diamond cubic Si in Fd-3m, complex of a substitutional Pt impurity and O in an interstitial position, charge +1, spin 1/2, about Cs symmetry, nucleus: Pt with 4 Si at 2.33 to 2.37 Å, part of the defect and with the most spin / DD-PBE0 on HSE06 geometries (remark: transition-metal guests' couplings missed their lab check; probably depends on the cell's size; the orbital term is left out, and may be large) / axial ¹⁹⁵Pt hyperfine coupling b (A∥ = a + 2b) 163 MHz
monoclinic InGaZnO4 in P2/m, substitutional Pt impurity at the Ga site, Ga and Zn ordered in rows, charge 0, spin 1/2, about Cs symmetry, nucleus: Pt with 5 O at 2.02 to 2.18 Å, part of the defect and with the most spin / HSE06 hybrid DFT (remark: transition-metal guests' couplings missed their lab check; the orbital term is left out, and may be large) / axial ¹⁹⁵Pt hyperfine coupling b (A∥ = a + 2b) 244 MHz